## NiPtAgCuTi4 (Pmm2)
r2SCAN results
density: 8.494 g/cm³
mean distance to the nearest neighbour: 2.678 Å
lattice constant a: 3.826 Å
lattice constant b: 3.956 Å
lattice constant c: 7.964 Å
mean distance from the Ti site to its 12 nearest neighbours: 2.801 Å

## TiMnFe2 (P4/mmm)
PBEsol results
density: 7.727 g/cm³
mean distance to the nearest neighbour: 2.465 Å
lattice constant a: 3.996 Å
lattice constant c: 2.886 Å
mean distance from the Fe site to its 14 nearest neighbours: 2.628 Å

## WRh2 (I4/mmm)
r2SCAN results
density: 14.93 g/cm³
mean distance to the nearest neighbour: 2.681 Å
lattice constant a: 2.762 Å
lattice constant c: 11.36 Å
mean distance from the W site to its 12 nearest neighbours: 2.708 Å

## Sr2IrPt3In4 (P-4m2), pressure: 1.5 GPa
r2SCAN results
density: 10.37 g/cm³
mean distance to the nearest neighbour: 2.815 Å
change in volume: -1.599 %

## ordered Ba0.5Sr0.5Ca2PAs (I4mm)
HSE06 results
density: 2.799 g/cm³
mean distance to the nearest neighbour: 2.838 Å
lattice constant a: 7.111 Å
lattice constant c: 14.01 Å
mean distance from the As site to its 4 nearest neighbours: 3.053 Å

## CaSnSb2O8 (Cmmm)
r2SCAN results
density: 5.880 g/cm³
mean distance to the nearest neighbour: 2.009 Å
lattice constant a: 6.665 Å
lattice constant b: 7.013 Å
lattice constant c: 6.408 Å
mean distance from the Ca site to its 6 nearest neighbours: 2.240 Å

## Ir3Te4 (R-3m)
r2SCAN+rVV10 results
density: 11.05 g/cm³
mean distance to the nearest neighbour: 2.631 Å
lattice constant a: 3.974 Å
lattice constant c: 35.83 Å
mean distance from the Ir site to its 6 nearest neighbours: 2.626 Å

## SnMo2S4Te2 (P3m1)
r2SCAN+D3(BJ) results
density: 5.718 g/cm³
mean distance to the nearest neighbour: 2.575 Å
lattice constant a: 3.422 Å
lattice constant c: 19.87 Å
mean distance from the Sn site to its 6 nearest neighbours: 2.555 Å